DFT results

[LDA] orthorhombic SnO in Pca21, no. 29, at a pressure of 4 GPa: lowest optical phonon frequency at Γ (imaginary shown as negative) = 56.97 cm^-1
[r²SCAN+D3(BJ)] tetragonal Hf3Te2 in I4/mmm, no. 139, (001) plane strained biaxially by +1.5%: lowest optical phonon frequency at Γ (imaginary shown as negative) = 57.77 cm^-1